Calculated properties

Ti6O (space group C2/m) was studied in r2SCAN+rVV10, where its density of states within about 0.4 eV of the Fermi level equals 0.791 states/eV per atom.